Computed values

RbK2TbCl6 in R3; HSE06 (remark: 4f levels left out); theoretical minimum vertical gap between the valence and conduction bands 6.67 eV
monoclinic In2O2(CO3) in #8; r2SCAN; theoretical minimum vertical gap between the valence and conduction bands 3.01 eV
rhombohedral cesium hexafluorobismuthate in #148; HSE06; theoretical minimum vertical gap between the valence and conduction bands 5.57 eV
hexagonal ZnWN2 in #194; r2SCAN+rVV10; theoretical minimum vertical gap between the valence and conduction bands 1.82 eV
orthorhombic In5As3Te3 in #25; HSE06; theoretical minimum vertical gap between the valence and conduction bands 0.14 eV; ρ 5.55 g/cc; decomposition energy (negative if stable) 5 meV per atom
T2-MgAl2C2 in #164; HSE06; theoretical minimum vertical gap between the valence and conduction bands 3.84 eV
trigonal ordered LuCuSe0.5S1.5 in #156; HSE06; theoretical minimum vertical gap between the valence and conduction bands 2.86 eV
scheelite-type calcium tungstate; HSE06; theoretical minimum vertical gap between the valence and conduction bands 5.70 eV